Simulation summary

At the r²SCAN+SOC level, a substitutional Ga impurity at the Si site (Ga$_{\mathrm{Si}}$) (site 2 of 3) in β′-Mg$_{9}$Si$_{5}$ (sublattice concentration 1/10) shows a substitutional energy of 0.19 eV.
According to PET-MAD-S 1.6 (machine-learned potential), Pt substituting for Cu in La2CoCuC [P4/mmm] (1 in 6) has a substitutional energy of -2.02 eV.
According to HSE06 hybrid DFT, a substitutional S impurity at the Se site (S$_{\mathrm{Se}}$) (site 2 of 3) in a sheet of Nb$_{2}$CuSe$_{6}$ (sublattice concentration 1/18) has a substitutional energy of -0.17 eV.
According to SevenNet-0 (machine-learned potential), a substitutional Ni impurity at the Co site (Ni$_{\mathrm{Co}}$) in cobalt distannide (CoSn$_{2}$) [I4/mcm, #140] (sublattice concentration 1/8) has a substitutional energy of -0.20 eV.
According to r2SCAN meta-GGA, a substitutional C impurity at the O site (C$_{\mathrm{O}}$) in In$_{2}$Y$_{4}$O [P2$_{1}$/m, #11] (sublattice concentration 1/4) has a substitutional energy of 6.32 eV.
At the HSE06 hybrid DFT level, a substitutional Ce impurity at the Ti site (Ce$_{\mathrm{Ti}}$) in osbornite (titanium nitride) (sublattice concentration 1/16) (remark: doubtful: the cell isn't fully relaxed) shows a substitutional energy of 2.42 eV.
According to DFT (PBEsol), a substitutional Al impurity at the Si site (Al$_{\mathrm{Si}}$) in B20 nickel monosilicide (sublattice concentration 1/16) has a substitutional energy of -0.77 eV.
At the r2SCAN meta-GGA level, a substitutional Au impurity at the Mn site (Au$_{\mathrm{Mn}}$) in MnSc$_{2}$S$_{4}$ [C2/m, #12] (sublattice concentration 1/4) shows a substitutional energy of 3.21 eV.